HSE06 gives Co4Fe4SiGe3 in Cm, no. 8 (remark: doubtful: it includes the strain energy of another functional's geometry) a formation energy per atom of -0.04 eV atom⁻¹. PBEsol+D3 gives CaCu2O3 (calcium copper oxide) in Pmmn, no. 59 (remark: doubtful: it includes the strain energy of another functional's geometry) a formation energy per atom of -1.37 eV atom⁻¹. LDA predicts that AuTlCl4 (gold thallium chloride) in C2/m, no. 12 (remark: doubtful: it includes the strain energy of another functional's geometry) has a formation energy per atom of -0.66 eV atom⁻¹. PBEsol predicts that Cs2AgCl (cesium silver chloride) in Cmcm, no. 63 has a formation energy per atom of -0.94 eV atom⁻¹. RPA@PBEsol predicts that intermetallic Rh2Pd in P-3m1, no. 164 (remark: doubtful: it includes the strain energy of another functional's geometry) has a formation energy per atom of 0.06 eV atom⁻¹. PET-OMat-S (machine-learned potential) gives LuCoC2 (lutetium cobalt carbide) in P4/nmm, no. 129 a formation energy per atom of -0.37 eV atom⁻¹. PBEsol gives BeSiN2 in Pca21 a formation energy per atom of -1.19 eV atom⁻¹. HSE06 gives Pd2CuSn4 in R-3m a formation energy per atom of -0.37 eV atom⁻¹.